{"formula": "CrMn2SnN", "sg": "P4/mmm", "xc": "r²SCAN", "density of states at the Fermi level [per eV per atom]": 0.30}